Formula & Space group & Case & Method & Remark & Result \\
\hline
Sc5Si3 & P63/mcm & dilute As solute & DFT (r2SCAN) & it replaces Si; with a chemical potential of -2.16 eV for the replaced atom & heat of solution from its element -3.45 eV \\
Ti₃SiN & Cmcm, No. 63 & dilute-limit Ca incorporation & DFT (r2SCAN) & it replaces Ti; with a chemical potential of -0.84 eV for the replaced atom & heat of solution from its element 2.13 eV \\
dicobalt boride & I4/mcm, No. 140 & dilute O substitutional on B & DFT (r2SCAN) & with a chemical potential of -0.57 eV for the replaced atom & heat of solution from its element 1.27 eV \\
In3Te4 & R-3m & dilute Mo solute & r²SCAN+rVV10 & it replaces In; with a chemical potential of -0.52 eV for the replaced atom & heat of solution from its element 0.67 eV \\
LaRh₃Si₂ & Imma, No. 74 & dilute-limit Ta incorporation & DFT (r2SCAN) & it replaces Si; with a chemical potential of -2.19 eV for the replaced atom & heat of solution from its element 0.15 eV \\
A15 tungsten & - & dilute-limit Mn incorporation & DFT (r2SCAN) & it replaces W & heat of solution from its element 0.48 eV; change of volume -3.9 Å³ per solute atom; solute moment 2.8 μB \\
ZrGe2 & Cmcm & dilute Ru solute & DFT (r2SCAN) & it replaces Ge; with a chemical potential of -0.13 eV for the replaced atom & heat of solution from its element 0.64 eV \\
MnCo2Ga4 & P4/mmm & dilute Fe solute & DFT (r2SCAN) & it replaces Co; with a chemical potential of -0.31 eV for the replaced atom & heat of solution from its element 0.00 eV \\
MnP-type platinum silicide & - & dilute-limit Bi incorporation & DFT (r2SCAN) & it replaces Si; with a chemical potential of -0.44 eV for the replaced atom & heat of solution from its element 2.18 eV \\
C15 LaNi2 & Fd-3m & dilute Pt solute & DFT (r2SCAN) & it replaces Ni; with a chemical potential of -0.3 eV for the replaced atom & heat of solution from its element -1.84 eV \\
Hf₆CO & P-31c, No. 163 & dilute-limit Cu incorporation & DFT (r2SCAN) & it replaces O; with a chemical potential of -5.67 eV for the replaced atom & heat of solution from its element 2.00 eV \\
Sn₃Ge & P-4m2, No. 115 & dilute-limit Au incorporation & DFT (r2SCAN) & it replaces Ge; with a chemical potential of 0.0 eV for the replaced atom & heat of solution from its element 0.41 eV \\